Computed values

- SiO2/4H-SiC structure with polar interfaces, C atom (bonded to 4 Si at 1.87 to 1.88 Å; 3.2 Å from the defect's centre; 3.8 Å into the 4H-SiC from the interface at the Si face (0001) of 4H-SiC) at a C vacancy (charge 0; 6.4 Å into the 4H-SiC from the interface at the Si face (0001) of 4H-SiC) in a stack: HSE06 ΔSCF (remark: atoms' shifts narrowly missed their lab check; one small model of the interface) C 1s chemical shift relative to the same atom in the absence of the defect -0.13 eV
- Si–Si bond cleavage in the silicon cluster model SiH3-SiH3 by HF in water, without additional explicit water molecules, etchant 1 mol L⁻¹, direct path (no adduct): LC-ωPBE-D3(BJ)/SMD//B3LYP-D4 (remark: this method missed its lab check; the change with temperature is unreliable) log10(k_Eyring/s⁻¹) per bond at 80 °C with 1 mol/L etchant -16.0
- HfZrO4 (Pc), Ag on Hf's site, polar orthorhombic phase, Hf and Zr in alternate (001) planes, charge -1, atom: O with 1 Ag at 2.02 Å, 1 Hf at 2.14 Å and 1 Zr at 2.17 Å, 2.0 Å from the defect: r2SCAN ΔSCF (remark: such values missed their lab check) O 1s XPS chemical shift vs. the equivalent site in the defect-free crystal -0.31 eV, O 1s BE shift referenced to the mean over O sites in the pristine host -0.53 eV, initial-state term of ΔEB(O 1s) (defective minus perfect crystal, same site) 0.48 eV, final-state relaxation contribution to the O 1s BE shift from the perfect-lattice value at the same site -0.79 eV
- monoclinic Ga2O3, defect pair of zinc substituting for gallium and an interstitial lithium atom (Zn_Ga–Li_i), Ga site (6 × O, 1.94–2.07 Å), q = 0: r2SCAN (remark: such values missed their lab check, which had only other elements) mean initial-state Ga 2p binding energy shift of 2 atoms at 2.9 Å from the defect centre, relative to the pristine crystal 0.00 eV, ΔEB(Ga 2p) w.r.t. perfect bulk (initial-state approx., 1 atom, 3.0 Å from defect center) 0.26 eV, mean initial-state Ga 2p binding energy shift of 2 atoms at 3.1 Å from the defect centre, relative to the pristine crystal -0.07 eV, mean initial-state Ga 2p binding energy shift of 2 atoms at 3.8 Å from the defect centre, relative to the pristine crystal -0.19 eV